DFT results

- amorphous gallium-zinc oxide (2:1 Ga:Zn), Ga atom (with a share of the trapped electrons; neighbours O at 1.87, 1.91 and 2.01 Å; nearest metal Ga at 2.43 Å; 1.79 Å from the defect) at an O vacancy (charge 0; the missing O was bonded to 2 Ga and 2 Zn; nearest metals Ga at 1.6 Å, Ga at 1.8 Å, Zn at 2.5 Å, Zn at 2.6 Å and Zn at 2.8 Å): r2SCAN meta-GGA (remark: not checked against measurements; a learned potential made the glass; with the core hole its sign may differ) Ga 1s XPS binding energy shift (initial-state approximation) referenced to the mean of all Ga sites in the defect-free film 0.29 eV, initial-state Ga 1s core-level binding energy shift relative to the same atom in the defect-free structure 0.24 eV
- amorphous gallium-zinc oxide (1:1 Ga:Zn), Ga atom (bonded to 4 O and 1 H; to 4 O without the defect; 1.86 Å from the defect) at an O vacancy holding one H (charge +1; as H on metal; the missing O was bonded to 2 Ga and 1 Zn; nearest metals Ga at 1.8 Å, Ga at 1.9 Å, Zn at 2.6 Å, Zn at 2.9 Å and Ga at 3.3 Å): r2SCAN meta-GGA (remark: not checked against measurements; a learned potential made the glass; without the cell's charged background, about 0.2 eV higher per unit of positive charge; with the core hole its sign may differ) Ga 1s XPS binding energy shift (initial-state approximation) referenced to the mean of all Ga sites in the defect-free film 0.44 eV, initial-state Ga 1s core-level binding energy shift relative to the same atom in the defect-free structure 0.31 eV
- a-InGaZnO (In:Ga:Zn = 3:2:1), Ga atom (bonded to 5 O; 3.46 Å from the defect) at an O vacancy with one H 2.4 Å away (charge -1; as H on metal; the missing O was bonded to 1 In, 1 Ga and 2 Zn; the metals nearest to the vacant site are In at 1.7 Å, In at 1.9 Å, Ga at 2.5 Å, In at 2.5 Å and In at 3.4 Å): r2SCAN meta-GGA (remark: not checked against measurements; a learned potential made the glass; it may ionize in a larger cell; metals trap two of the electrons, and in HSE06 such forms are almost never as stable as charge +1; without the cell's charged background, about 0.2 eV higher per unit of positive charge; with the core hole its sign may differ) Ga 1s XPS binding energy shift (initial-state approximation) referenced to the mean of all Ga sites in the defect-free film 0.22 eV, initial-state Ga 1s core-level binding energy shift relative to the same atom in the defect-free structure 0.03 eV
- a-InGaZnO (In:Ga:Zn = 2:3:1), Ga atom (bonded to 4 O; 3.33 Å from the defect) at interstitial H (charge -1; as a hydroxyl; nearest metals Ga at 2.4 Å, Zn at 2.6 Å, In at 2.8 Å, Ga at 3.0 Å and Ga at 3.1 Å): r2SCAN meta-GGA (remark: not checked against measurements; a learned potential made the glass; metals trap two of the electrons, and in HSE06 such forms are almost never as stable as charge +1; includes a lasting rearrangement of the glass; without the cell's charged background, about 0.2 eV higher per unit of positive charge; with the core hole its sign may differ) Ga 1s XPS binding energy shift (initial-state approximation) referenced to the mean of all Ga sites in the defect-free film -0.13 eV, initial-state Ga 1s core-level binding energy shift relative to the same atom in the defect-free structure -0.06 eV
- a-InGaZnO (In:Ga:Zn = 1:2:1), Ga atom (bonded to 4 O; 3.91 Å from the defect) at an O vacancy (charge +2; the missing O was bonded to 1 In, 1 Ga and 1 Zn; nearest metals In at 2.1 Å, Zn at 2.3 Å, Ga at 2.6 Å, Ga at 3.7 Å and Ga at 3.9 Å): r2SCAN meta-GGA (remark: not checked against measurements; a learned potential made the glass; without the cell's charged background, about 0.2 eV higher per unit of positive charge; with the core hole its sign may differ) Ga 1s XPS binding energy shift (initial-state approximation) referenced to the mean of all Ga sites in the defect-free film -0.33 eV, initial-state Ga 1s core-level binding energy shift relative to the same atom in the defect-free structure 0.17 eV
- amorphous gallium-zinc oxide (5:1 Ga:Zn), Ga atom (bonded to 5 O; 3.89 Å from the defect) at an O vacancy (charge 0; the missing O was bonded to 2 Ga and 1 Zn; nearest metals Ga at 1.6 Å, Ga at 1.7 Å, Zn at 2.6 Å, Ga at 3.0 Å and Ga at 3.3 Å): r2SCAN meta-GGA (remark: not checked against measurements; a learned potential made the glass; with the core hole its sign may differ) Ga 1s XPS binding energy shift (initial-state approximation) referenced to the mean of all Ga sites in the defect-free film 0.11 eV, initial-state Ga 1s core-level binding energy shift relative to the same atom in the defect-free structure -0.04 eV
- a-InGaZnO (In:Ga:Zn = 1:4:1), Ga atom (bonded to 4 O; 3.95 Å from the defect) at an O vacancy (charge +2; the missing O was bonded to 1 Ga and 2 Zn; nearest metals Ga at 2.2 Å, Zn at 2.4 Å, Zn at 2.6 Å, Ga at 3.2 Å and Ga at 3.5 Å): r2SCAN meta-GGA (remark: not checked against measurements; a learned potential made the glass; includes a lasting rearrangement of the glass; without the cell's charged background, about 0.2 eV higher per unit of positive charge; with the core hole its sign may differ) Ga 1s XPS binding energy shift (initial-state approximation) referenced to the mean of all Ga sites in the defect-free film 0.33 eV, initial-state Ga 1s core-level binding energy shift relative to the same atom in the defect-free structure 0.08 eV
- amorphous indium-gallium oxide (2:1 In:Ga), Ga atom (neighbours O at 1.87, 1.88, 1.90, 2.02 and 2.03 Å; nearest metal In at 3.27 Å), quenched, defect-free, sample ID 5: r2SCAN meta-GGA (remark: not checked against measurements; a learned potential made the glass) Ga 1s XPS binding energy shift (initial-state approximation) referenced to the mean of all Ga sites in the defect-free film 0.13 eV
- amorphous indium-gallium oxide (1:2 In:Ga), Ga atom (bonded to 4 O; 3.90 Å from the defect) at interstitial H (charge +1; as a hydroxyl; nearest metals Ga at 2.4 Å, In at 2.6 Å, Ga at 3.1 Å, Ga at 3.2 Å and In at 3.2 Å): r2SCAN meta-GGA (remark: not checked against measurements; a learned potential made the glass; includes a lasting rearrangement of the glass; without the cell's charged background, about 0.2 eV higher per unit of positive charge; with the core hole its sign may differ) Ga 1s XPS binding energy shift (initial-state approximation) referenced to the mean of all Ga sites in the defect-free film -0.04 eV, initial-state Ga 1s core-level binding energy shift relative to the same atom in the defect-free structure -0.16 eV
- amorphous indium-gallium oxide (1:5 In:Ga), Ga atom (bonded to 4 O; to 5 O without the defect; 3.10 Å from the defect) at interstitial H (charge -1; as a hydroxyl; nearest metals Ga at 2.3 Å, Ga at 2.6 Å, In at 2.7 Å, Ga at 2.8 Å and Ga at 3.1 Å): r2SCAN meta-GGA (remark: not checked against measurements; a learned potential made the glass; metals trap two of the electrons, and in HSE06 such forms are almost never as stable as charge +1; without the cell's charged background, about 0.2 eV higher per unit of positive charge; with the core hole its sign may differ) Ga 1s XPS binding energy shift (initial-state approximation) referenced to the mean of all Ga sites in the defect-free film 0.06 eV, initial-state Ga 1s core-level binding energy shift relative to the same atom in the defect-free structure -0.25 eV
- am-Ga2O3, Ga atom (bonded to 5 O; 3.49 Å from the defect) at interstitial H (charge +1; as a hydroxyl; nearest metals Ga at 2.5 Å, Ga at 2.5 Å, Ga at 2.7 Å, Ga at 2.9 Å and Ga at 3.1 Å): r2SCAN meta-GGA (remark: not checked against measurements; a learned potential made the glass; without the cell's charged background, about 0.2 eV higher per unit of positive charge; with the core hole its sign may differ) Ga 1s XPS binding energy shift (initial-state approximation) referenced to the mean of all Ga sites in the defect-free film -0.15 eV, initial-state Ga 1s core-level binding energy shift relative to the same atom in the defect-free structure 0.16 eV